Relaxed structures from a DFT study of interstitial F at the coincidence interface of RuAl(110) with Ti(0001)

They can include metastable forms and reference structures, such as a clean host or a free molecule. Learned potentials proposed many of the starting structures, and made any amorphous part.

A periodic cell (Al60FRu60Ti72), relaxed in r2SCAN with the first 38 atoms held:
193
Lattice="8.9482 4.2182 0 -2.9827 12.6547 0 -0.1492 -0.9537 22.2344" pbc="T T T"
Ti 2.856 1.254 19.24
Ti 2.778 13.701 19.25
Ti -0.05 1.439 19.283
Ti -1.22 3.969 19.327
Ti 4.975 8.47 19.323
Ti 6.72 10.925 19.283
Ti 3.974 11.203 19.319
Ti 5.659 13.474 19.33
Ti 6.041 5.853 19.366
Ti 3.259 6.085 19.406
Ti 0.498 6.358 19.377
Ti 2.273 8.807 19.404
Ti -0.477 9.043 19.405
Ti 7.348 3.346 19.546
Ti 4.458 3.516 19.536
Ti 1.592 3.727 19.467
Ti 1.17 11.446 19.471
Ti -1.696 11.624 19.53
Ru 5.856 7.551 21.419
Ru 5.816 11.782 21.43
Ru -0.094 3.385 21.458
Ru 2.894 3.369 21.535
Ru -0.136 7.584 21.454
Ru 2.866 7.565 21.456
Ru -0.166 11.747 21.544
Ru 2.815 11.728 21.479
Ru -0.139 -0.886 21.566
Ru 5.859 3.344 21.566
Al 1.38 1.241 21.705
Al 4.337 1.221 21.696
Al -1.605 5.46 21.748
Al 4.301 13.88 21.736
Al 4.407 5.44 21.793
Al 7.379 5.45 21.752
Al 1.424 5.458 21.792
Al -1.681 9.682 21.786
Al 1.304 9.677 21.804
Al 4.324 9.673 21.759
Ru 0.036 2.193 1.519
Ru 3.004 2.183 1.502
Al 1.525 4.296 1.51
Al 4.505 4.29 1.535
Al 7.477 4.291 1.542
Ru 0.026 6.402 1.537
Ru 6.011 6.408 1.546
Al -1.483 8.507 1.492
Al 1.51 8.511 1.498
Al 4.506 8.514 1.489
Al 7.493 8.516 1.487
Ru 3 10.617 1.55
Ru 5.989 10.618 1.53
Al -1.482 12.73 1.535
Al 1.501 12.725 1.512
Al 4.481 12.723 1.489
Ru 2.989 14.828 1.512
Ru 5.961 14.828 1.538
Ru 3.024 6.403 1.559
Ru -0.001 10.615 1.559
Ru 0.015 0.069 3.627
Al 1.518 2.181 3.641
Al 4.489 2.178 3.64
Ru 0.03 4.292 3.611
Ru 3.01 4.291 3.626
Ru 5.987 4.288 3.632
Ru 0.017 8.504 3.609
Ru 3.007 8.507 3.606
Ru 5.995 8.511 3.604
Ru 0.013 12.722 3.62
Ru 2.999 12.72 3.611
Ru 5.981 12.72 3.606
Al -1.463 6.397 3.66
Al 1.516 6.4 3.665
Al 4.507 6.401 3.669
Al 7.49 6.4 3.655
Al -1.485 10.612 3.666
Al 1.504 10.613 3.667
Al 4.497 10.613 3.663
Al 4.483 14.831 3.652
Ru 0.024 2.181 5.748
Ru 3 2.183 5.744
Al 1.526 4.293 5.724
Al 4.503 4.292 5.743
Al 7.472 4.288 5.744
Al -1.47 8.507 5.714
Al 1.513 8.51 5.713
Al 4.499 8.51 5.706
Al 7.498 8.511 5.706
Al -1.49 12.723 5.722
Al 1.495 12.724 5.705
Al 4.494 12.721 5.706
Ru 2.998 14.834 5.746
Ru 0.032 6.405 5.77
Ru 3.009 6.404 5.766
Ru 5.994 6.4 5.758
Ru 0.013 10.612 5.767
Ru 2.998 10.613 5.761
Ru 5.996 10.615 5.759
Ru 5.979 14.831 5.758
Al 1.507 2.18 7.831
Al 4.48 2.184 7.827
Ru 0.049 4.297 7.838
Al 7.493 6.392 7.846
Ru 3.006 8.509 7.834
Ru 6.01 8.505 7.809
Ru -0.016 12.717 7.83
Ru 2.975 12.719 7.803
Ru 5.989 12.721 7.829
Al 4.482 14.826 7.847
Ru 0.005 0.054 7.878
Ru 3.021 4.3 7.871
Ru 5.991 4.284 7.894
Al -1.45 6.4 7.876
Al 1.53 6.404 7.894
Al 4.507 6.398 7.87
Ru 0.028 8.513 7.856
Al -1.482 10.607 7.879
Al 1.5 10.613 7.883
Al 4.498 10.613 7.853
Al 4.562 8.492 9.809
Al 7.543 8.488 9.824
Al 1.43 12.745 9.791
Al 4.422 12.71 9.774
Al 1.563 4.297 9.879
Al 4.509 4.305 9.931
Al 7.472 4.269 9.943
Al -1.478 8.477 9.857
Al 1.531 8.502 9.877
Al -1.522 12.709 9.886
Ru 2.978 2.181 10.044
Ru 0.042 2.186 10.056
Ru 6.035 6.428 10.074
Ru 3.051 6.453 10.147
Ru 2.996 10.625 10.15
Ru 5.989 10.591 10.124
Ru 2.959 14.798 10.055
Ru 5.945 14.755 10.118
Ru 0.046 6.374 10.191
Ru 0.007 10.625 10.222
Ti 4.359 2.054 12.035
Ti 4.343 14.565 12.018
Ti 1.499 2.199 12.085
Ti 7.571 6.566 12.083
Ti 5.506 11.849 12.095
Ti 2.564 12.047 12.095
Ti 4.717 6.739 12.153
Ti 6.378 9.146 12.22
Ti 3.644 9.352 12.226
Ti -1.759 10.051 12.216
Ti 0.216 4.726 12.277
Ti 1.924 7.002 12.318
Ti -0.81 7.298 12.331
Ti 0.959 9.739 12.347
Ti -0.134 12.373 12.271
Ti -0.052 -0.102 12.377
Ti 6.008 4.275 12.391
Ti 3.087 4.508 12.37
F 4.072 12.845 13.347
Ti 2.884 1.327 14.516
Ti 0.054 1.538 14.535
Ti 1.678 3.828 14.628
Ti -1.139 4.043 14.583
Ti 6.179 5.957 14.556
Ti 3.372 6.16 14.619
Ti 0.56 6.366 14.645
Ti 5.009 8.465 14.598
Ti 2.226 8.708 14.648
Ti -0.582 8.979 14.606
Ti 6.689 10.81 14.601
Ti 3.877 11.06 14.582
Ti 1.073 11.353 14.648
Ti -1.696 11.6 14.637
Ti 5.635 13.503 14.619
Ti 2.666 13.761 14.601
Ti 7.385 3.435 14.711
Ti 4.526 3.618 14.662
Ti 5.34 11.848 16.936
Ti 4.328 1.969 16.979
Ti 1.462 2.192 16.997
Ti 7.58 6.611 16.986
Ti 4.796 6.865 17.023
Ti -0.789 7.396 17.018
Ti 6.476 9.247 17.024
Ti 3.683 9.51 16.997
Ti -1.906 9.969 17.037
Ti 2.521 12.069 16.982
Ti 4.189 14.394 16.959
Ti -0.122 -0.184 17.105
Ti 5.964 4.268 17.122
Ti 3.137 4.499 17.127
Ti 0.33 4.763 17.08
Ti 2.009 7.132 17.073
Ti 0.888 9.737 17.054
Ti -0.297 12.266 17.066

A periodic cell (Al60FRu60Ti72), relaxed in r2SCAN with the first 38 atoms held:
193
Lattice="8.9482 4.2182 0 -2.9827 12.6547 0 -0.1492 -0.9537 22.2344" pbc="T T T"
Ti 2.856 1.254 19.24
Ti 2.778 13.701 19.25
Ti -0.05 1.439 19.283
Ti -1.22 3.969 19.327
Ti 4.975 8.47 19.323
Ti 6.72 10.925 19.283
Ti 3.974 11.203 19.319
Ti 5.659 13.474 19.33
Ti 6.041 5.853 19.366
Ti 3.259 6.085 19.406
Ti 0.498 6.358 19.377
Ti 2.273 8.807 19.404
Ti -0.477 9.043 19.405
Ti 7.348 3.346 19.546
Ti 4.458 3.516 19.536
Ti 1.592 3.727 19.467
Ti 1.17 11.446 19.471
Ti -1.696 11.624 19.53
Ru 5.856 7.551 21.419
Ru 5.816 11.782 21.43
Ru -0.094 3.385 21.458
Ru 2.894 3.369 21.535
Ru -0.136 7.584 21.454
Ru 2.866 7.565 21.456
Ru -0.166 11.747 21.544
Ru 2.815 11.728 21.479
Ru -0.139 -0.886 21.566
Ru 5.859 3.344 21.566
Al 1.38 1.241 21.705
Al 4.337 1.221 21.696
Al -1.605 5.46 21.748
Al 4.301 13.88 21.736
Al 4.407 5.44 21.793
Al 7.379 5.45 21.752
Al 1.424 5.458 21.792
Al -1.681 9.682 21.786
Al 1.304 9.677 21.804
Al 4.324 9.673 21.759
Ru 0.04 2.196 1.519
Ru 3.008 2.186 1.502
Al 1.528 4.299 1.508
Al 4.509 4.293 1.533
Al 7.481 4.294 1.543
Ru 0.028 6.406 1.538
Ru 6.014 6.412 1.546
Al -1.48 8.511 1.493
Al 1.514 8.514 1.5
Al 4.508 8.517 1.49
Al 7.496 8.52 1.487
Ru 5.991 10.622 1.531
Al -1.477 12.733 1.535
Al 1.506 12.728 1.512
Al 4.484 12.726 1.49
Ru 2.992 14.831 1.513
Ru 5.964 14.831 1.54
Ru 3.026 6.407 1.559
Ru 0.002 10.618 1.562
Ru 3.003 10.621 1.551
Ru 0.023 0.074 3.628
Al 1.526 2.186 3.641
Al 4.497 2.184 3.642
Ru 0.036 4.299 3.609
Ru 3.017 4.296 3.622
Ru 5.994 4.292 3.631
Ru 0.023 8.51 3.612
Ru 3.011 8.515 3.609
Ru 6 8.518 3.604
Ru 0.022 12.726 3.622
Ru 3.005 12.726 3.613
Ru 5.987 12.726 3.609
Al -1.459 6.404 3.663
Al 1.522 6.406 3.666
Al 4.513 6.407 3.667
Al 7.497 6.406 3.655
Al -1.478 10.618 3.671
Al 1.511 10.618 3.672
Al 4.501 10.62 3.666
Al 4.49 14.837 3.656
Ru 0.037 2.19 5.747
Ru 3.014 2.19 5.747
Al 1.541 4.301 5.715
Al 4.509 4.3 5.737
Al 7.482 4.297 5.739
Al -1.462 8.515 5.719
Al 1.519 8.518 5.718
Al 4.505 8.521 5.706
Al 7.505 8.52 5.7
Al -1.475 12.731 5.724
Al 1.507 12.731 5.71
Al 4.5 12.732 5.71
Ru 0.039 6.412 5.771
Ru 3.018 6.414 5.764
Ru 6.001 6.411 5.754
Ru 0.022 10.619 5.776
Ru 3.008 10.625 5.771
Ru 6 10.629 5.765
Ru 3.008 14.843 5.753
Ru 5.989 14.838 5.765
Al 1.529 2.185 7.834
Al 4.493 2.192 7.842
Ru 0.071 4.305 7.823
Al 7.507 6.4 7.835
Ru 3.014 8.519 7.836
Ru 6.024 8.518 7.799
Ru 0.008 12.723 7.836
Ru 2.99 12.73 7.815
Ru 5.992 12.733 7.834
Ru 0.021 0.064 7.866
Ru 3.031 4.311 7.868
Ru 5.998 4.299 7.88
Al -1.446 6.409 7.883
Al 1.543 6.416 7.893
Al 4.516 6.41 7.865
Ru 0.031 8.516 7.862
Al -1.474 10.616 7.895
Al 1.513 10.617 7.898
Al 4.506 10.622 7.876
Al 4.493 14.839 7.864
Al 4.586 8.503 9.79
Al 7.576 8.483 9.788
Al 1.461 12.75 9.817
Al 4.434 12.726 9.808
Al 1.578 4.303 9.88
Al 4.517 4.317 9.923
Al 7.481 4.282 9.917
Al -1.483 8.502 9.873
Al 1.534 8.51 9.886
Al -1.504 12.721 9.874
Ru 0.059 2.187 10.047
Ru 2.994 2.19 10.05
Ru 6.054 6.438 10.061
Ru 3.061 6.47 10.142
Ru 6.02 10.592 10.134
Ru 2.97 14.822 10.069
Ru 5.952 14.783 10.139
Ru 0.053 6.38 10.188
Ru 0.016 10.634 10.21
Ru 3.011 10.61 10.182
Ti 4.41 2.035 12.071
Ti 1.52 2.198 12.076
Ti 7.591 6.574 12.076
Ti 4.709 6.732 12.112
Ti 6.383 9.11 12.094
Ti 3.543 9.284 12.143
Ti 4.305 14.498 12.123
Ti 5.478 11.982 12.172
Ti 2.625 12.154 12.184
Ti -0.035 -0.097 12.349
Ti 0.203 4.723 12.271
Ti 1.885 6.988 12.313
Ti -0.822 7.307 12.318
Ti 0.938 9.753 12.335
Ti -1.809 10.061 12.254
Ti -0.123 12.372 12.254
Ti 6.01 4.294 12.375
Ti 3.097 4.501 12.37
F 5.081 10.141 13.375
Ti 2.889 1.312 14.508
Ti 0.049 1.531 14.527
Ti 5.561 13.502 14.547
Ti 2.739 13.716 14.495
Ti 7.39 3.385 14.64
Ti 4.534 3.601 14.646
Ti 1.68 3.819 14.617
Ti -1.131 4.023 14.62
Ti 6.17 5.948 14.556
Ti 3.369 6.162 14.609
Ti -0.615 8.955 14.597
Ti 1.071 11.37 14.631
Ti -1.695 11.609 14.631
Ti 0.549 6.354 14.662
Ti 5.004 8.416 14.672
Ti 2.16 8.677 14.688
Ti 6.708 10.818 14.653
Ti 3.79 11.134 14.684
Ti 5.335 11.868 16.948
Ti 4.325 1.964 16.975
Ti 1.459 2.186 16.987
Ti 7.574 6.608 16.987
Ti 4.792 6.843 17.018
Ti -0.78 7.399 17.015
Ti 6.481 9.253 16.997
Ti 3.672 9.508 16.971
Ti 0.875 9.752 17.046
Ti -1.918 9.965 17.039
Ti 2.497 12.071 17.02
Ti 4.194 14.397 16.992
Ti -0.14 -0.19 17.097
Ti 5.974 4.252 17.12
Ti 3.14 4.493 17.121
Ti 0.333 4.757 17.083
Ti 2.009 7.119 17.075
Ti -0.307 12.268 17.071

A periodic cell (Al60FRu60Ti72), relaxed in r2SCAN with the first 38 atoms held:
193
Lattice="8.9482 4.2182 0 -2.9827 12.6547 0 -0.1492 -0.9537 22.2344" pbc="T T T"
Ti 2.856 1.254 19.24
Ti 2.778 13.701 19.25
Ti -0.05 1.439 19.283
Ti -1.22 3.969 19.327
Ti 4.975 8.47 19.323
Ti 6.72 10.925 19.283
Ti 3.974 11.203 19.319
Ti 5.659 13.474 19.33
Ti 6.041 5.853 19.366
Ti 3.259 6.085 19.406
Ti 0.498 6.358 19.377
Ti 2.273 8.807 19.404
Ti -0.477 9.043 19.405
Ti 7.348 3.346 19.546
Ti 4.458 3.516 19.536
Ti 1.592 3.727 19.467
Ti 1.17 11.446 19.471
Ti -1.696 11.624 19.53
Ru 5.856 7.551 21.419
Ru 5.816 11.782 21.43
Ru -0.094 3.385 21.458
Ru 2.894 3.369 21.535
Ru -0.136 7.584 21.454
Ru 2.866 7.565 21.456
Ru -0.166 11.747 21.544
Ru 2.815 11.728 21.479
Ru -0.139 -0.886 21.566
Ru 5.859 3.344 21.566
Al 1.38 1.241 21.705
Al 4.337 1.221 21.696
Al -1.605 5.46 21.748
Al 4.301 13.88 21.736
Al 4.407 5.44 21.793
Al 7.379 5.45 21.752
Al 1.424 5.458 21.792
Al -1.681 9.682 21.786
Al 1.304 9.677 21.804
Al 4.324 9.673 21.759
Ru 0.038 2.194 1.52
Ru 3.005 2.184 1.503
Al 1.525 4.297 1.509
Al 4.506 4.291 1.533
Al 7.479 4.292 1.541
Ru 0.025 6.403 1.538
Ru 6.011 6.41 1.545
Al -1.484 8.508 1.493
Al 1.511 8.512 1.499
Al 4.506 8.515 1.489
Al 7.492 8.518 1.487
Ru 5.988 10.62 1.531
Al -1.479 12.73 1.535
Al 1.503 12.726 1.512
Al 4.482 12.724 1.49
Ru 2.99 14.828 1.513
Ru 5.962 14.829 1.539
Ru 3.024 6.405 1.558
Ru -0.001 10.616 1.561
Ru 3 10.618 1.551
Ru 0.019 0.07 3.627
Al 1.52 2.182 3.643
Al 4.493 2.18 3.642
Ru 0.029 4.295 3.61
Ru 3.009 4.292 3.621
Ru 5.99 4.289 3.627
Ru 0.017 8.507 3.609
Ru 3.007 8.511 3.607
Ru 5.995 8.515 3.605
Ru 0.018 12.723 3.622
Ru 3 12.722 3.613
Ru 5.98 12.723 3.608
Al -1.467 6.401 3.663
Al 1.516 6.402 3.664
Al 4.508 6.403 3.665
Al 7.491 6.403 3.655
Al -1.484 10.614 3.67
Al 1.506 10.614 3.672
Al 4.496 10.616 3.665
Al 4.486 14.833 3.655
Ru 0.027 2.185 5.748
Ru 3.007 2.184 5.746
Al 1.525 4.295 5.717
Al 4.505 4.294 5.728
Al 7.476 4.293 5.734
Al -1.473 8.51 5.714
Al 1.513 8.512 5.712
Al 4.498 8.514 5.707
Al 7.494 8.515 5.706
Al -1.481 12.726 5.724
Al 1.503 12.726 5.712
Al 4.491 12.726 5.711
Ru 0.029 6.408 5.768
Ru 3.009 6.406 5.762
Ru 5.992 6.406 5.754
Ru 0.014 10.616 5.773
Ru 3 10.617 5.771
Ru 5.989 10.622 5.767
Ru 3.004 14.838 5.751
Ru 5.981 14.835 5.766
Al 1.521 2.182 7.827
Al 4.496 2.182 7.835
Ru 0.049 4.297 7.833
Al 7.487 6.4 7.838
Ru 0.021 8.511 7.848
Ru 3.002 8.508 7.835
Ru 6.002 8.509 7.812
Ru 0.002 12.718 7.837
Ru 2.986 12.722 7.822
Ru 5.981 12.726 7.835
Ru 0.009 0.065 7.864
Ru 3.028 4.299 7.852
Ru 5.992 4.293 7.872
Al -1.46 6.4 7.876
Al 1.531 6.403 7.886
Al 4.502 6.403 7.866
Al -1.485 10.612 7.891
Al 1.502 10.613 7.894
Al 4.494 10.614 7.88
Al 4.486 14.832 7.867
Al 4.546 8.496 9.812
Al 7.529 8.486 9.807
Al 1.459 12.729 9.828
Al 4.435 12.72 9.821
Al 1.586 4.283 9.852
Al 4.52 4.298 9.905
Al 7.462 4.282 9.911
Al -1.497 8.497 9.861
Al 1.525 8.497 9.873
Al -1.508 12.721 9.865
Ru 0.042 2.192 10.036
Ru 2.999 2.171 10.042
Ru 6.027 6.431 10.082
Ru 2.967 14.809 10.078
Ru 0.037 6.366 10.174
Ru 3.041 6.437 10.16
Ru -0.001 10.615 10.203
Ru 2.992 10.613 10.165
Ru 5.993 10.586 10.154
Ru 5.95 14.796 10.153
Ti 1.553 2.179 12.011
Ti 7.544 6.561 12.041
Ti 4.416 2.024 12.094
Ti 0.209 4.834 12.147
Ti 4.287 14.469 12.145
Ti 4.712 6.77 12.192
Ti 6.358 9.187 12.183
Ti 3.628 9.41 12.222
Ti 5.401 11.873 12.229
Ti 2.638 12.125 12.213
Ti -0.033 -0.15 12.317
Ti 3.13 4.529 12.329
Ti 1.93 7.018 12.34
Ti -0.818 7.34 12.334
Ti 0.932 9.759 12.314
Ti -1.833 10.016 12.282
Ti -0.155 12.353 12.258
Ti 6.008 4.297 12.381
F 0.163 3.111 13.402
Ti 2.92 1.27 14.539
Ti 5.557 13.448 14.535
Ti 2.751 13.706 14.504
Ti 0.051 1.416 14.634
Ti 7.397 3.352 14.64
Ti 4.527 3.584 14.639
Ti 6.149 5.92 14.605
Ti 3.369 6.141 14.635
Ti 5.014 8.468 14.594
Ti 2.22 8.708 14.623
Ti -0.581 8.968 14.607
Ti 6.669 10.828 14.598
Ti 3.884 11.081 14.552
Ti 1.101 11.349 14.608
Ti -1.699 11.575 14.643
Ti 1.732 3.838 14.672
Ti -1.183 4.087 14.687
Ti 0.551 6.388 14.671
Ti 4.34 1.964 16.983
Ti 1.479 2.176 16.959
Ti 0.345 4.772 17.046
Ti 7.581 6.608 16.968
Ti 4.8 6.872 17.027
Ti -0.792 7.393 17.026
Ti 6.464 9.267 17.023
Ti 3.676 9.514 17.003
Ti 0.886 9.744 17.045
Ti -1.916 9.95 17.045
Ti 5.324 11.853 16.98
Ti 2.511 12.058 17.012
Ti 4.208 14.394 17.009
Ti -0.132 -0.196 17.097
Ti 5.98 4.254 17.115
Ti 3.161 4.504 17.105
Ti 2.01 7.139 17.075
Ti -0.294 12.258 17.062

A slab (Al60FRu60Ti72, net moment 21 μB), relaxed in r2SCAN with the first 38 atoms held:
193
Lattice="8.9482 4.2182 0 -2.9827 12.6547 0 0 0 32.91" pbc="T T F"
Ti -0.05 1.439 13.501
Ti 7.728 8.187 13.545
Ti 4.975 8.47 13.54
Ti 6.72 10.925 13.5
Ti 3.974 11.203 13.536
Ti 5.659 13.474 13.548
Ti 2.778 13.701 13.467
Ti -0.127 13.909 13.457
Ti 6.041 5.853 13.583
Ti 3.259 6.085 13.623
Ti 0.498 6.358 13.594
Ti 2.273 8.807 13.621
Ti -0.477 9.043 13.622
Ti 1.592 3.727 13.684
Ti 1.17 11.446 13.688
Ti -1.696 11.624 13.747
Ti 4.458 3.516 13.753
Ti 4.365 16.001 13.763
Ru 5.856 7.551 15.637
Ru 5.816 11.782 15.647
Ru -0.094 3.385 15.675
Ru -0.136 7.584 15.672
Ru 2.866 7.565 15.673
Ru 2.815 11.728 15.696
Ru 5.859 3.344 15.783
Ru 2.894 3.369 15.753
Ru -0.166 11.747 15.761
Ru 5.826 15.987 15.783
Al 1.38 1.241 15.922
Al 1.354 13.876 15.913
Al 4.407 5.44 16.011
Al 7.379 5.45 15.969
Al 1.424 5.458 16.01
Al -1.681 9.682 16.003
Al 1.304 9.677 16.021
Al 4.324 9.673 15.977
Al 7.343 9.678 15.965
Al 4.301 13.88 15.953
F 0.71 8.066 5.189
Ti -0.799 7.368 6.428
Ti 1.529 2.196 6.525
Ti 5.995 4.297 6.549
Ti 7.635 6.65 6.521
Ti 4.827 6.892 6.548
Ti 2.049 7.11 6.457
Ti 6.523 9.227 6.546
Ti 0.885 9.71 6.451
Ti 5.354 11.839 6.508
Ti 2.511 12.042 6.538
Ti 4.171 14.398 6.516
Ti 1.35 14.636 6.513
Ti 3.173 4.545 6.567
Ti 0.363 4.716 6.621
Ti 3.738 9.487 6.583
Ti -1.975 9.983 6.605
Ti -0.303 12.261 6.551
Ti 5.827 16.735 6.555
Ti 0.57 6.413 8.725
Ti 2.223 8.72 8.745
Ti -0.559 8.961 8.732
Ti 6.724 10.856 8.725
Ti 2.732 13.673 8.748
Ti 0.076 1.489 8.758
Ti 4.554 3.588 8.808
Ti 1.758 3.792 8.831
Ti 6.198 5.908 8.77
Ti 3.36 6.165 8.779
Ti 7.852 8.24 8.822
Ti 5.066 8.492 8.807
Ti 3.904 11.097 8.768
Ti 1.066 11.277 8.769
Ti -1.748 11.576 8.842
Ti 5.541 13.431 8.779
Ti -0.073 13.885 8.756
Ti 4.39 15.998 8.805
Ti 1.459 2.194 11.228
Ti 7.577 6.621 11.229
Ti 4.796 6.869 11.242
Ti 2.002 7.143 11.238
Ti -0.786 7.391 11.197
Ti 6.475 9.271 11.247
Ti 3.666 9.506 11.237
Ti 0.887 9.736 11.237
Ti 5.33 11.846 11.195
Ti 2.5 12.057 11.228
Ti 4.212 14.398 11.23
Ti 1.347 14.642 11.221
Ti 5.977 4.256 11.322
Ti 3.158 4.51 11.326
Ti 0.352 4.784 11.291
Ti -1.905 9.948 11.262
Ti -0.296 12.255 11.276
Ti 5.826 16.686 11.303
Al 7.342 7.562 17.947
Ru -0.113 1.238 17.972
Al 1.373 3.342 17.967
Al 4.355 3.336 17.99
Ru -0.125 5.447 17.989
Ru 2.873 5.449 18.011
Ru 5.862 5.454 17.998
Al -1.633 7.553 17.954
Al 1.362 7.557 17.961
Al 4.356 7.56 17.951
Ru -0.149 9.661 18.012
Ru 2.851 9.664 18
Ru 5.839 9.665 17.98
Al -1.627 11.775 17.993
Al 1.355 11.771 17.971
Al 4.332 11.769 17.951
Ru -0.127 13.884 17.956
Ru 2.84 13.873 17.965
Ru 5.813 13.875 17.992
Al 4.347 15.991 17.998
Al 1.37 1.228 20.094
Ru -0.124 3.338 20.08
Ru 2.856 3.336 20.089
Ru 5.838 3.335 20.093
Al 1.364 5.448 20.11
Al 4.358 5.448 20.115
Al 7.341 5.447 20.106
Ru -0.133 7.553 20.078
Ru 2.858 7.555 20.078
Ru 5.844 7.557 20.075
Al -1.633 9.661 20.114
Al 1.36 9.66 20.114
Al 4.348 9.662 20.108
Al 7.329 9.665 20.105
Ru -0.129 11.771 20.09
Ru 2.851 11.77 20.084
Ru 5.83 11.77 20.078
Al 1.359 13.881 20.092
Al 4.334 13.88 20.103
Ru 5.837 15.991 20.093
Ru -0.124 1.229 22.212
Al 1.363 3.337 22.193
Al 4.346 3.337 22.197
Ru -0.128 5.447 22.215
Ru 2.856 5.447 22.216
Ru 5.842 5.447 22.215
Al -1.623 7.555 22.189
Al 1.363 7.555 22.188
Al 4.35 7.555 22.188
Al 7.331 7.555 22.19
Ru -0.13 9.662 22.217
Ru 2.855 9.662 22.217
Ru 5.838 9.664 22.215
Al -1.62 11.772 22.197
Al 1.363 11.772 22.195
Al 4.345 11.772 22.192
Ru -0.128 13.882 22.21
Ru 2.851 13.881 22.212
Ru 5.833 13.88 22.215
Al 4.346 15.991 22.199
Al 1.364 1.228 24.311
Ru -0.127 3.338 24.297
Ru 2.855 3.338 24.297
Ru 5.837 3.337 24.299
Al 1.364 5.447 24.315
Al 4.348 5.447 24.314
Al 7.331 5.446 24.313
Ru -0.129 7.554 24.293
Ru 2.855 7.555 24.293
Ru 5.839 7.555 24.295
Al -1.622 9.663 24.314
Al 1.362 9.662 24.315
Al 4.346 9.663 24.315
Al 7.329 9.664 24.315
Ru -0.129 11.772 24.298
Ru 2.853 11.772 24.297
Ru 5.836 11.771 24.296
Al 1.363 13.882 24.311
Al 4.344 13.881 24.313
Ru 5.837 15.991 24.299
Ru -0.127 1.227 26.408
Al 1.364 3.337 26.384
Al 4.346 3.336 26.385
Ru -0.128 5.446 26.409
Ru 2.856 5.446 26.409
Ru 5.839 5.446 26.409
Al -1.62 7.554 26.381
Al 1.363 7.554 26.379
Al 4.347 7.554 26.38
Al 7.33 7.555 26.382
Ru -0.129 9.662 26.409
Ru 2.855 9.662 26.409
Ru 5.838 9.663 26.41
Al -1.62 11.771 26.386
Al 1.363 11.771 26.384
Al 4.345 11.771 26.383
Ru -0.128 13.881 26.406
Ru 2.853 13.88 26.407
Ru 5.835 13.88 26.409
Al 4.346 15.99 26.386
